Calculated properties

Mn5Sn3 (0001) in #193 by RPBE (remark: on (0001), next to Mn) -> activation barrier E_a for dissociating gaseous H2 on the surface, calculated with the RPBE functional 0.279 eV, H2 dissociation TS energy (RPBE) 0.28 eV, RPBE dissociative adsorption energy of H2 (adjacent fragments) -0.54 eV